r²SCAN run on CrRh₂Te₄ (C2/m), -2% biaxial strain in the (100) plane finished: near-Fermi-level density of states (DOS, window half-width ≈ 0.2 eV) = 0.472 states/eV per atom, spin polarization P close to the Fermi level = -7.91 %, max. atomic spin moment m_s = 3.346 μB
LDA run on NpRh₂Si₂ (I4/mmm) finished: near-Fermi-level density of states (DOS, window half-width ≈ 0.2 eV) = 2.049 states/eV per atom, spin polarization P close to the Fermi level = 73.87 %, max. atomic spin moment m_s = 3.326 μB
HSE run on Ca₃CuN₂O (P4/mmm) finished: near-Fermi-level density of states (DOS, window half-width ≈ 0.2 eV) = 0.388 states/eV per atom, shear modulus (VRH average) = 46.14 GPa, E_VRH = 119.3 GPa, elastic stiffness constant C11 = 130.7 GPa, elastic stiffness constant C12 = 86.07 GPa, elastic stiffness constant C13 = 51.03 GPa
HSE run on Fe₆PtPdAg₂ (P4mm), on the lattice of Fe6PtPdNi2 finished: near-Fermi-level density of states (DOS, window half-width ≈ 0.2 eV) = 0.361 states/eV per atom, max. atomic spin moment m_s = 3.370 μB
r²SCAN run on As₃Al₂N₃P₂ (Cm) finished: near-Fermi-level density of states (DOS, window half-width ≈ 0.2 eV) = 0.056 states/eV per atom
HSE run on BaMoBiO₆ (P312) finished: near-Fermi-level density of states (DOS, window half-width ≈ 0.2 eV) = 0.169 states/eV per atom
GGA-PBEsol run on Sn4CGe3 (P3m1), +1.8% shear strain between [0001] and [1-100] (remark: doubtful) finished: near-Fermi-level density of states (DOS, window half-width ≈ 0.2 eV) = 0.266 states/eV per atom
HSE run on Ti₃CrCN (Amm2) finished: near-Fermi-level density of states (DOS, window half-width ≈ 0.2 eV) = 0.278 states/eV per atom, spin polarization P close to the Fermi level = -27.32 %, max. atomic spin moment m_s = 1.858 μB
r²SCAN run on Y₂Ni₃MnGe₄ (P-4m2) finished: near-Fermi-level density of states (DOS, window half-width ≈ 0.2 eV) = 0.463 states/eV per atom, max. atomic spin moment m_s = 3.680 μB
GGA-PBEsol run on PbSiAs₂ (I-42d), on the lattice of CdSiAs2 finished: near-Fermi-level density of states (DOS, window half-width ≈ 0.2 eV) = 0.294 states/eV per atom
SOGGA run on CsCoS2 (Immm), -2.25% biaxial strain in the (100) plane finished: near-Fermi-level density of states (DOS, window half-width ≈ 0.2 eV) = 0.855 states/eV per atom, spin polarization P close to the Fermi level = -30.28 %, max. atomic spin moment m_s = 0.724 μB
HSE run on orthorhombic WB finished: near-Fermi-level density of states (DOS, window half-width ≈ 0.2 eV) = 0.315 states/eV per atom, ⟨v_F⟩ = 8.051 10⁵ m/s
HSE run on Pt₄Co₄Al (I4/mmm) finished: near-Fermi-level density of states (DOS, window half-width ≈ 0.2 eV) = 0.346 states/eV per atom, spin polarization P close to the Fermi level = -41.73 %, max. atomic spin moment m_s = 2.213 μB
SCAN+rVV10 run on AuAg (Pm-3m) finished: near-Fermi-level density of states (DOS, window half-width ≈ 0.2 eV) = 0.262 states/eV per atom, ⟨v_F⟩ = 13.77 10⁵ m/s, E − E(P21/m) = 46.71 meV per atom
HISS run on Hf₂ZrO (Cc), +1% biaxial strain in the (001) plane, other dimensions held finished: near-Fermi-level density of states (DOS, window half-width ≈ 0.2 eV) = 0.205 states/eV per atom, strain energy E_s = 4.092 meV per atom, average in-plane stress (tensile positive) = 3.671 GPa
GGA-PBEsol run on La₂NiLiSn₄ (Amm2), on the lattice of La2NiLiGe4 finished: near-Fermi-level density of states (DOS, window half-width ≈ 0.2 eV) = 0.327 states/eV per atom